DFT results

When Au2CoSn (F-43m, #216) is calculated with rev-vdW-DF2, the total magnetic moment per atom is 0.32 μ_B/atom. We ran LDA (VWN) on Pd5SiV (P4/mmm, #123) (at the lattice parameters of TiPd5Si) and found that its total magnetic moment per atom is 0.19 μ_B/atom. When Co3MoRu4 (Cmm2, #35) (P = 4.5 GPa) is calculated with r²SCAN, the total magnetic moment per atom is 0.47 μ_B/atom. We ran GGA-PBEsol on C2Cr3Ga (P6_3/mmc, #194) (+0.5% axial strain in the [11-20] direction) and found that its total magnetic moment per atom is 0.24 μ_B/atom. When unstrained FeGe (B20, P213) is measured, the saturation moment per atom is 0.5 μB (bulk, field-saturated helimagnet). When hexagonal FeGe (P6/mmm) (+1.5% uniaxial strain along [0001]) is calculated with r²SCAN, the total magnetic moment per atom is 1.13 μ_B/atom. We ran PBEsol+SOC on GeMn2V (P4/mmm, #123) and found that its total magnetic moment per atom is 0.24 μ_B/atom. We ran GGA-PBEsol on Ti4CoCu (P4/mmm) (on the lattice of Ti4CoAg) and found that its total magnetic moment per atom is 0.05 μ_B/atom. When FeMn4Ni4Pt (P4mm, #99) ((001)-plane biaxial strain: +1.6%) is calculated with HISS, the total magnetic moment per atom is 2.36 μ_B/atom. We ran r²SCAN on Co2Hf3Ru (P-3m1, #164) and found that its total magnetic moment per atom is 0.33 μ_B/atom. When Ba2HO3V (Immm, #71) (P = 12 GPa) is calculated with Hartree-Fock, the total magnetic moment per atom is 0.00 μ_B/atom. When FeGe3Ir4La2 (P-4m2, #115) is calculated with GGA-PBEsol (remark: not the ground state), the total magnetic moment per atom is 0.24 μ_B/atom. When Fe2NiW (P4/mmm, #123) ((001)-plane biaxial strain: -1.6%) is calculated with PBEsol+SOC, the total magnetic moment per atom is 0.42 μ_B/atom. We ran GGA-PBEsol on Mg5Ni3O8 (R-3m) (spins parallel) and found that its total magnetic moment per atom is 0.38 μ_B/atom. We ran HSE on Y2Co4Si3P (P4mm) (spins ferromagnetic) and found that its total magnetic moment per atom is 0.15 μ_B/atom. When CoPdRhZr (Pmmm, #47) is calculated with r²SCAN+SOC, the total magnetic moment per atom is 0.42 μ_B/atom. When CGe4SnV4 (I-4m2, #119) is calculated with r²SCAN, the total magnetic moment per atom is 0.55 μ_B/atom. We ran MS-B86bl on GeOTi3 (Pm-3m, #221) (remark: doubtful) and found that its total magnetic moment per atom is 0.57 μ_B/atom. We ran r²SCAN on Ti2Fe2In (P4/mbm) (remark: doubtful) and found that its total magnetic moment per atom is 0.59 μ_B/atom. We ran GGA-PBEsol on Ca2FeO3Cl (P4/nmm) (+2% biaxial strain in the (001) plane) and found that its total magnetic moment per atom is 0.60 μ_B/atom. We ran HSE on Cr2MnSe6Si (R3, #146) ((0001)-plane biaxial strain: +2%) and found that its total magnetic moment per atom is 1.10 μ_B/atom. When CoFeSi (P6_3/mmc, #194) is calculated with GGA-PBEsol, the total magnetic moment per atom is 0.72 μ_B/atom. When LaO6RuSr2 (P-1, #2) is calculated with TM, the total magnetic moment per atom is 0.30 μ_B/atom. When Hf3NV (Pm-3m, #221) (at the lattice parameters of Hf3TaN) is calculated with r²SCAN+rVV10, the total magnetic moment per atom is 0.00 μ_B/atom. We ran HLE17 on Co7Cr (P4/mmm, #123) and found that its total magnetic moment per atom is 1.89 μ_B/atom.